Ag4CoCuSn2 (Pm), 1 + 1 superlattice by PBEsol → electronic density of states near the Fermi level (within about 0.4 eV) 0.520 states/eV per atom, spin polarization P close to the Fermi level -21.81 %, highest spin magnetic moment among all atomic sites 0.635 μB